DFT results

Calculations on cyclo[CH2CH2CHCHCH] adsorbed on Si-terminated ZrSi2(021) (axes c < a < b) with rev-vdW-DF2 yield a shortest bond from adsorbate C to surface Zr of 2.84 Å, a shortest bond from adsorbate C to surface Si of 1.95 Å and a longest C-C bond length within the adsorbate of 1.55 Å.